First-principles data

hexagonal TaInSe2 [P-6m2] by r2SCAN+rVV10 -> volume 22.4 Å³ per atom
orthorhombic In2TlCa7N2 [Cmmm] by r2SCAN+rVV10 -> energy of formation -0.81 eV per atom
Sr2PtSiC6 [P-6m2] by DFT (PBEsol) -> volume 14.6 Å³ per atom
trigonal ZrHg4Cl6 [P-31m] by r2SCAN+rVV10, from the optical spectrum -> plasma energy of the free electrons 3.22 eV